r²SCAN run on Ni3In2S2 (R-3m) finished: mean Bader charge (Ni) = 0.04 e, mean Bader charge (In) = 0.69 e, mean Bader charge (S) = -0.76 e
r²SCAN run on Ag1 Sn1 Sr2 (Fm-3m, cubic) finished: unscreened plasma energy of free electrons = 3.59 eV, lowest plasmon = 7.50 eV, plasmonic quality −ε1/ε2 at 633 nm = 0.11, sunlight absorbed by an opaque piece = 50 %, daylight through a 10 nm film = 33 %, mean interband ε2 from 800 to 2500 nm = 15
r2SCAN+U run on Cs1 F6 Mn1 Rb1 (F-43m, cubic) finished: magnetic moment = 0.33 μB per atom
r²SCAN run on Al1 Pd4 Sn3 Sr2 (P-4m2, tetragonal) finished: interband ε2 (3 eV) = 5.1, interband ε2 (5 eV) = 5.9
r²SCAN run on CsCl-type TbZn finished: unscreened plasma energy of free electrons = 4.16 eV, lowest plasmon = 12.82 eV, sunlight absorbed by an opaque piece = 46 %, daylight through a 10 nm film = 25 %, mean interband ε2 from 800 to 2500 nm = 20
r²SCAN run on Ag1 Ga4 Ir3 La2 (P-4m2, tetragonal) finished: permittivity at 633 nm (ε1) = -0.78, permittivity at 633 nm (ε2) = 17
r²SCAN run on Ga3 Ir2 Mg3 Rh1 (P-62m, hexagonal) finished: elastic constant (C11) = 236 GPa, elastic constant (C12) = 120 GPa, elastic constant (C13) = 86.3 GPa, elastic constant (C33) = 172 GPa, elastic constant (C44) = 55.4 GPa
r2SCAN+rVV10 run on Pd1 S6 Ti2 (P-1, triclinic) finished: gap slope with pressure = -5.3 meV/GPa, theoretical gap slope with log volume = 0.14 eV, theoretical least direct gap slope with log volume = 0.52 eV, hydrostatic bulk modulus = 26.7 GPa
r²SCAN run on Al1 Au2 Ga1 Sr1 (P4/nmm, tetragonal) (remark: metallic, and in good metals electrons carry most of the heat) finished: bulk over shear modulus = 2.69, longitudinal sound speed = 3.64 km/s, transverse sound speed = 1.82 km/s, mean sound speed = 2.04 km/s, Debye temperature = 219 K, minimum lattice thermal conductivity = 0.53 W/(m K)
HSE06 run on RbPbYCl6 (P-31c) finished: theoretical least direct gap = 5.74 eV, theoretical band gap with spin-orbit coupling = 4.76 eV, theoretical least direct gap with spin-orbit coupling = 4.76 eV
r²SCAN run on YPt7Ge2 (I4/mmm) finished: mean interband ε2 from 800 to 2500 nm = 31
r2SCAN+rVV10 run on Ag2 As1 P1 Se4 (P1, triclinic) finished: bulk modulus = 22 GPa
r2SCAN+U run on B2 Bi1 Mn1 O6 (P-1, triclinic) finished: nearest neighbours (B–O) = 1.35 Å, nearest neighbours (Mn–O) = 1.94 Å, nearest neighbours (Bi–O) = 2.36 Å
r²SCAN run on Ce1 Ge2 Rh2 (I4/mmm, tetragonal) finished: mean Bader charge (Ce) = 1.56 e, mean Bader charge (Rh) = -0.64 e, mean Bader charge (Ge) = -0.14 e
r2SCAN+rVV10 run on C12H4F4I2N2 (P-1, triclinic) finished: formation energy = -0.19 eV per atom
r2SCAN+rVV10 run on C10H2Ag4O8 (P21/c, monoclinic) finished: electrons per atom (filled shells, Ag 4d) = 9.9, band centre from the valence band top (filled shells, Ag 4d) = -2.11 eV, electrons per atom (filled shells, H 1s) = 0.7, band centre from the valence band top (filled shells, H 1s) = -6.39 eV, electrons per atom (filled shells, C 2p) = 2.3, band centre from the valence band top (filled shells, C 2p) = -5.68 eV